DFT results

HSE06 on r2SCAN geometries predicts that a Zn atom (bonded to 4 O; 3.82 Å from the defect) at interstitial H (charge +1; as a hydroxyl; nearest metals Zn at 2.6 Å, Zn at 2.6 Å, In at 2.8 Å, In at 2.9 Å and Ga at 3.2 Å) in low-density amorphous InGaZnO4 (5.24 g/cm³) (remark: such values missed their lab check; a learned potential made the glass) has a nuclear quadrupole coupling constant C_Q of ⁶⁷Zn of -27.1 MHz.

B2GP-PLYP-D3(BJ)//ωB97X-D3(BJ) gives gaseous Cu(OAc)2 (name: bis(acetato)copper) (remark: not checked against measurements) a vertical ionization potential of 9.04 eV, an adiabatic ionisation potential (AIP) of 8.72 eV and an EA_vert of 1.61 eV.

rev-vdW-DF2 predicts that the surface dissociation step AlH(CH3)Br* + * → Al(CH3)Br* + H* on Al/Sc-terminated Al3Sc(111) (remark: this method puts whole depositions too far uphill) has a reaction energy E_rxn, non-interacting separate adsorbates of -0.37 eV.

dielectric-dependent r2SCAN hybrid on r2SCAN geometries predicts that Ti interstitial at the Lomer dislocation in silicon (Si) (Fd-3m, cubic) (Burgers vector 1/2⟨110⟩, line along ⟨110⟩, glide plane (001), core structure: 5/7 ring, one defect per 15.4 Å of line) (remark: the same calculation in r2SCAN missed its lab check; the clean core has a lower form, which was corrected for; the crystal between the cell's cores is strongly sheared) has a binding energy to the dislocation in charge state +1 (positive = attractive) of 0.25 eV.

ωB97M-V/SMD//B3LYP-D4 predicts that the second intermediate in the aqueous cleavage of the Si-O bond of Si(OSiH3)(OH)2-OSiH3 (a cluster model of SiO2) by H2O2 (keeping its O-O bond) (3 further explicit waters, etchant at 1 mol/L, associative path; at this point: adduct) has a Si-O WBO (bond to leaving group) of 0.38, an IAO partial charge of the central Si of 1.87 e and an intrinsic atomic orbital (IAO) charge of the departing oxygen of -0.84 e.

hybrid DFT (HSE06) predicts that Ti incorporated on the C sublattice in 4H-silicon carbide (site 2b, first coordination shell 4 × Si, average site–Si distance 1.88 Å) (remark: less sure for a partly filled d or f shell; the host's gap may be too narrow; this method missed its lab check) has a double donor level (+2/+1) above E_v of 1.53 eV, a double donor level (+2/+1) below E_c of 1.61 eV, a donor level (+1/0) above E_v of 2.56 eV, a donor level (+1/0) below E_c of 0.58 eV, an acceptor level (0/-1) above E_v of 2.98 eV and an acceptor level (0/-1) below E_c of 0.16 eV. In the lab, SiC (4H, P63mc) shows a defect level below the conduction band of 0.17 eV (for Ti, donor, deeper of two levels), a defect level below the conduction band of 0.16 eV (for Ti, donor) and a defect level below the conduction band of 0.17 eV (for Ti, acceptor, deeper of two Ti levels).

LAK on r2SCAN geometries gives an In atom (with a share of the trapped electrons; neighbours O at 2.14, 2.26, 2.27 and 2.40 Å; nearest metal In at 2.94 Å; 3.17 Å from the defect) at interstitial H (charge -1; as a hydroxyl; nearest metals In at 2.6 Å, Zn at 2.7 Å, In at 2.7 Å, In at 2.7 Å and Zn at 2.8 Å) in amorphous indium zinc oxide with an atomic In:Zn ratio of 2:1 (remark: such values missed their lab check, which had only other elements; a learned potential made the glass; it may ionize in a larger cell; metals trap two of the electrons, and in HSE06 such forms are almost never as stable as charge +1) a C_Q(¹¹⁵In) of -328 MHz and a η (EFG) of 0.19.

hybrid DFT (HSE06) predicts that H_i point defect near the interface of a-Al2O3 on a-InGa3Zn2O8 (0.6 Å from interface 1 in a-InGa3Zn2O8, bonded to 1 O for q = +1 and to 1 Zn for q = -1, E_F at the VBM of a-InGa3Zn2O8, relative to H2 molecules) (remark: one site in one model; not checked against measurements) has a defect formation energy in charge state +1 of -3.14 eV, a defect formation energy in charge state 0 of 2.32 eV and a defect formation energy in charge state -1 of 3.94 eV.

r2SCAN+rVV10 gives Mg adatom on porous free-standing graphene lacking one six-atom ring, the 6 dangling-bond edge atoms each capped by one F (relaxed adsorption geometry) a Bader charge of Mg of 1.07 e and a nearest-neighbor Mg–F distance of 2.02 Å.

HSE06 on r2SCAN geometries gives an O atom (bonded to 1 In and 2 Zn; 1.80 Å from the defect) at interstitial H (charge +1; as a hydroxyl; nearest metals Zn at 2.3 Å, In at 2.6 Å, In at 2.8 Å, In at 2.9 Å and Zn at 3.2 Å) in amorphous indium zinc oxide with an atomic In:Zn ratio of 1:2 (remark: such values missed their lab check; a learned potential made the glass) a ¹⁷O quadrupolar coupling constant C_Q of 4.27 MHz.

transition-state theory on r2SCAN+rVV10 predicts that the reaction Si-C + NH3 → Si-NH2 + H-C of one molecule with one Si-C bond in H-containing amorphous SiOCN (11 at.% H, simulated as Si40O40N18C10H14) (at one 1.98 Å bond picked for a low transition state and for a low product, with the attacked Si bonded to 2 O, 1 N and 1 C, and the leaving C to 2 H and 2 Si at angles of 97°, 109° and 140° to the bond) (remark: not checked against measurements; the glass is a bond-switching model; other bonds change too; may be several orders of magnitude too high; rough, as the saddle's unstable mode wasn't resolved; no tunnelling or back reaction) has a lg r at 25 °C (reaction frequency r per bond in s⁻¹, gas uptake equilibrated at 1 bar) of 0.0.

ωB97M-V//ωB97X-D3(BJ) gives the gas-phase dissociation NO3⁻ → NO2⁻ + O (parent molecule: the neutral radical of the nitrato ligand) (remark: not checked against measurements) a ΔE of dissociation at 0 K of 3.83 eV.